DFT results

CrUSe<sub>4</sub> (space group P2/m); r2SCAN+rVV10 shifted to the HSE06 gap; calculated excess of the optical onset over the energy gap: 0.49 eV; threshold energy for direct absorption of 10 per micrometer: 2.05 eV; coefficient of direct absorption for 589 nm light: 13 per μm; ideal solar cell efficiency for a 0.5 μm thick absorber with direct absorption only: 19.6 %
C7H11NO8Sr (space group P-1); r2SCAN+rVV10; m<sub>e</sub>* (16° from [110]): 9.9 m₀; m<sub>e</sub>* (5° from [1−10]): 21 m₀
LaGa3 (space group C2/m); r2SCAN meta-GGA; PDOS(E<sub>F</sub>) of lanthanum 5d orbitals per eV per atom of La: 0.30; PDOS(E<sub>F</sub>) of lanthanum 4f orbitals per eV per atom of La: 0.066; PDOS(E<sub>F</sub>) of gallium 4s orbitals per eV per atom of Ga: 0.024; PDOS(E<sub>F</sub>) of gallium 4p orbitals per eV per atom of Ga: 0.098
C<sub>8</sub>H<sub>20</sub>N<sub>14</sub>Ni (space group P-1); r2SCAN+rVV10; m<sub>e</sub>*: 4.10 m₀